AgSbSe2 (R-3m): theory against experiment

Density. Calculations give 7.059 g/cm³ with GGA-PBEsol, 6.75 g/cm³ with r²SCAN, 6.74 g/cm³ with HSE, 6.87 g/cm³ with r2SCAN+rVV10, 6.85 g/cm³ with r2SCAN+D4 and 7.01 g/cm³ with HSEsol. Measurements give 6.6 g/cm³ (rhombohedral).